First-principles data

DFT (r2SCAN) predicts that LuRbP2S6 (No. 2) has an energy separation between the two highest valence bands of 0.10 eV.

DFT (r2SCAN) gives CdZn4Se5 (P3m1) an energy separation between the two highest valence bands of 0.00 eV.

DFT (r2SCAN) predicts that Na5PS4Cl2 (No. 38) has an energy separation between the two highest valence bands of 0.19 eV.

DFT (r2SCAN) predicts that La5O2NS4 (No. 12) has an energy separation between the two highest valence bands of 0.37 eV.

r2SCAN+rVV10 gives C9H9NO2 (P-1) an energy separation between the two highest valence bands of 0.20 eV.

r2SCAN+rVV10 gives AcBaAsTe (No. 160) an energy separation between the two highest valence bands of 0.00 eV.

r2SCAN+rVV10 gives sulvanite-type Cu3VTe4 (P-43m) an energy separation between the two highest valence bands of 0.00 eV.

r2SCAN+rVV10 predicts that SnInTbCl6 (No. 149) has an energy separation between the two highest valence bands of 0.94 eV.

DFT (r2SCAN) gives Th4CeO10 (No. 166) an energy separation between the two highest valence bands of 0.02 eV.

r2SCAN+rVV10 predicts that SrYInCl6 (P-31c) has an energy separation between the two highest valence bands of 0.31 eV.

r2SCAN+rVV10 gives ErOCl (No. 166) an energy separation between the two highest valence bands of 0.30 eV.

r2SCAN+rVV10 gives W2Rb3CsS8 (No. 164) an energy separation between the two highest valence bands of 0.00 eV.

r2SCAN+rVV10 gives C12H9ClN2O4 (P-1) an energy separation between the two highest valence bands of 0.05 eV.

r2SCAN+rVV10 gives RbLiBeTe2 (I-4m2) an energy separation between the two highest valence bands of 0.00 eV.

r2SCAN+rVV10 gives C8H4Cu3IN8 (C2/m) an energy separation between the two highest valence bands of 0.01 eV.

r2SCAN+rVV10 gives Cs2PtBr4Cl2 (I4/mmm) an energy separation between the two highest valence bands of 0.31 eV.